crystal & symmetry & theory & remark & enthalpy of formation [eV/atom] \\
\hline
CdSiTe2 & P-6m2, no. 187 & rSCAN & doubtful: it includes the strain energy of another functional's geometry & 0.12 \\
In3PAsSb & P3m1, no. 156 & RPBE & - & -0.19 \\
SnRb2F6 & P-3m1, no. 164 & LDA & doubtful: it includes the strain energy of another functional's geometry & -2.88 \\
Pb3Si & R3m & PBEsol & - & 0.44 \\
Cr2SbBr2I & Pmm2 & r2SCAN+rVV10 & doubtful: it includes the strain energy of another functional's geometry & -0.66 \\
KLaTe2 & R-3m & PBEsol & - & -1.45 \\
GaIn2Ag9 & P2/m, no. 10 & MACE-MPA-0 (machine-learned potential) & doubtful & -0.04 \\
Ag2H6SeSO10 & P1, no. 1 & vdW-DF-C09 & doubtful: it includes the strain energy of another functional's geometry & -0.85 \\
TiZrHfN3 & I4mm, no. 107 & MACE-MPA-0 (machine-learned potential) & - & -1.75 \\
WCr3Al2C2 & P3m1 & PBEsol & - & -0.17 \\
In5AgSe8 & F-43m, no. 216 & PET-OMAD-S (machine-learned potential) & - & -0.46 \\
L21 Co2CrSi & - & SevenNet-l3i5 (machine-learned potential) & - & -0.35 \\
ordered Sn0.5Si0.5S2 & P-3m1, no. 164 & MACE-MPA-0 (machine-learned potential) & - & 0.04 \\
W3TiC2N2 & P3m1, no. 156 & PBE & doubtful: it includes the strain energy of another functional's geometry & -0.49 \\
Sn2ZnTe3 & P-3m1 & PET-OMAD-S (machine-learned potential) & - & -0.25 \\
HgCu2Cl4 & I-42m, no. 121 & rSCAN & doubtful: it includes the strain energy of another functional's geometry & -0.66 \\